r2SCAN, from the Fermi surface run on perovskite-type InSc₃B finished: mean plasma frequency = 2.81 eV
DFT-HSE06 run on K2NiF4-type HfSr₂O₄ finished: high-frequency relative permittivity = 3.62, min ω_opt(Γ) = 45 1/cm, top of the phonon spectrum at Γ with the LO–TO correction applied = 735 1/cm
DFT-r2SCAN run on A15 SnNb₃ (remark: the magnetic order is undecided) finished: energy of the lowest non-ferromagnetic order relative to the ferromagnetic state = 0.0 meV per magnetic atom
DFT-HSE06 run on GeNH (space group P4̄3m) finished: theoretical Eg^dir = 2.60 eV
DFT-r2SCAN run on Y₂La₃Si₃ (space group P6₃/mcm) finished: charge-current spin polarization Pj (majority spin positive) = -6 %, smallest principal plasma frequency = 1.86 eV, largest principal value of the plasma frequency tensor = 2.19 eV, electron mean free path–resistivity product λρ_0 = 36.0 10⁻¹⁶ Ω m², resistivity times electron mean free path along the axis where the product is smallest = 29.7 10⁻¹⁶ Ω m², product of bulk resistivity and mean free path along the least favourable axis = 40.2 10⁻¹⁶ Ω m²
DFT-r2SCAN run on Mo₂VKO₉ (space group Cm) finished: net magnetization = 0.00 μB per atom
r2SCAN+rVV10 run on Sc₂K₂As₂O₇ (space group P3̄m1) finished: V/N = 19.1 A^3/atom
r2SCAN+D4 run on HfI₃ (space group P6₃/mcm) finished: width of the transparency window above the lowest plasmon = 1.82 eV, width of the energy window where the principal components of Re ε differ in sign = 1.20 eV, CIELAB chroma = 7, L* = 45, a* (CIE 1976 L*a*b*) = -2, CIE b* = -7
r2SCAN+rVV10 run on Nb₂Hg₃O₂F₈ (space group Cm) finished: V/N = 16.9 A^3/atom
r2SCAN+rVV10 run on AuNa₂ (space group I4/mmm) finished: ρ = 5.89 g/cm3, ΔE vs. competing phases = 66 meV atom⁻¹, cohesive energy (E_coh) = 2.19 eV atom⁻¹, electronic density of states at the Fermi level N(EF) = 0.28 per eV per atom
DFT-r2SCAN run on RuVB₃ (space group Cmcm) finished: formation enthalpy = -0.55 eV atom⁻¹
DFT-r2SCAN run on Ca2Mg2Hg (space group I4/mmm) finished: ρ = 3.62 g/cm3, ΔE vs. competing phases = 245 meV atom⁻¹, cohesive energy (E_coh) = 1.69 eV atom⁻¹, electronic density of states at the Fermi level N(EF) = 0.67 per eV per atom
DFT-r2SCAN run on BaMg2Si2 (space group I4/mmm) finished: formation enthalpy = -0.40 eV atom⁻¹
r2SCAN+rVV10 run on CsPCl₆ (space group R3̄) finished: ρ = 2.97 g/cm3, cohesive energy (E_coh) = 2.73 eV atom⁻¹
PBE0 run on LaBN₂ (space group Cmc2₁) finished: bandgap calculated with the PBE0 hybrid functional = 3.90 eV
HSE06 with spin-orbit coupling run on mitrofanovite Pt₃Te₄ finished: HSE06+SOC band gap = 0.00 eV, topological bandgap Eg,topo (HSE06) = 0.00 eV